- Ca4AuZn (No. 123): DFT-r2SCAN ρph(300 K) in the ab plane 20.94 μΩ cm, phonon-limited resistivity along the c axis at 300 K 15.81 μΩ cm, EPC constant λ 0.297, mean free path le of conduction electrons at 300 K 9.657 nm
- Pt2Ag2Zn (I4/mmm): DFT-HSE06 elastic tensor component C33 163.3 GPa, elastic tensor component C44 68.66 GPa, Poisson's ratio (Hill) 0.356, longitudinal sound speed in the polycrystalline material 3.800 km/s, transverse elastic wave velocity in the polycrystal 1.796 km/s, Debye temperature from elastic constants 240.3 K
- Ta2ZrSi6 (No. 21): DFT-HSE06 computed energy band gap 0.00 eV
- HfTiMoCu (No. 99): DFT-r2SCAN volume 16.3 Å³/atom
- ZrVRu2 (P4/mmm): PET-OMat-S (machine-learned potential) elastic tensor component C44 46.74 GPa, Poisson's ratio (Hill) 0.368, longitudinal sound speed in the polycrystalline material 5.455 km/s, transverse elastic wave velocity in the polycrystal 2.496 km/s, Debye temperature from elastic constants 335.4 K
- PbGe5Si2 (Pmm2): HISS volume 23.5 Å³/atom
- ordered PbS0.5Se0.5 (No. 141): SCAN enthalpy of formation -0.61 eV/atom
- B2 CoGa, -1% axial strain in the [001] direction: LAK strain-induced change in total energy 0.609 meV per atom, σ (uniaxial, tension positive) -1.426 GPa